First-principles data

Compound	Space group	Theory	Result
triclinic NaTiSi2O6	-	r2SCAN+U	mean Bader charge (Na) 0.89 e; mean Bader charge (Ti) 2.11 e; mean Bader charge (Si) 3.33 e; mean Bader charge (O) -1.61 e
Pd13Cu3	Amm2	r²SCAN	mean Bader charge (Pd) -0.07 e; mean Bader charge (Cu) 0.29 e
EuCoAs2	Cmcm	r²SCAN	mean Bader charge (Eu) 1.40 e; mean Bader charge (Co) -0.04 e; mean Bader charge (As) -0.68 e
TaRh9Sn2	P4/mmm	r²SCAN	mean Bader charge (Ta) 1.63 e; mean Bader charge (Rh) -0.38 e; mean Bader charge (Sn) 0.89 e
Fe5Zn2B2	Cmce	r²SCAN	mean Bader charge (Fe) 0.30 e; mean Bader charge (Zn) -0.08 e; mean Bader charge (B) -0.68 e
Sc6PdPt5	Cmmm	r²SCAN	mean Bader charge (Sc) 1.67 e; mean Bader charge (Pd) -1.25 e; mean Bader charge (Pt) -1.76 e
Zr2Ni2InSb	Pm	r²SCAN	mean Bader charge (Zr) 1.54 e; mean Bader charge (Ni) -1.08 e; mean Bader charge (In) -0.33 e; mean Bader charge (Sb) -0.59 e
SrUO2(SeO3)2	P-1	r²SCAN	mean Bader charge (Sr) 1.69 e; mean Bader charge (U) 3.08 e; mean Bader charge (Se) 2.09 e; mean Bader charge (O) -1.12 e
Sr3ScHf2O9	P-3m1	r²SCAN	mean Bader charge (Sr) 1.65 e; mean Bader charge (Sc) 2.10 e; mean Bader charge (Hf) 2.67 e; mean Bader charge (O) -1.38 e
La3Ir2Ga9	Immm	r²SCAN	mean Bader charge (La) 1.42 e; mean Bader charge (Ir) -1.32 e; mean Bader charge (Ga) -0.18 e
In2HfBr6	R-3	r2SCAN+rVV10	mean Bader charge (In) 0.78 e; mean Bader charge (Hf) 2.31 e; mean Bader charge (Br) -0.65 e
Y2ScCu	P4mm	r²SCAN	mean Bader charge (Y) 0.58 e; mean Bader charge (Sc) 0.83 e; mean Bader charge (Cu) -1.91 e
Na3PdGa3O8	R-3m	r²SCAN	mean Bader charge (Na) 0.87 e; mean Bader charge (Pd) 1.41 e; mean Bader charge (Ga) 1.96 e; mean Bader charge (O) -1.24 e
RuAsP	Pmn21	r²SCAN	mean Bader charge (Ru) 0.11 e; mean Bader charge (As) 0.01 e; mean Bader charge (P) -0.12 e
ThBeSn	P63/mmc	r²SCAN	mean Bader charge (Th) 1.51 e; mean Bader charge (Be) 0.90 e; mean Bader charge (Sn) -2.41 e
La2Zn3InGa4	P-4m2	r²SCAN	mean Bader charge (La) 1.45 e; mean Bader charge (Zn) -0.28 e; mean Bader charge (In) -0.13 e; mean Bader charge (Ga) -0.48 e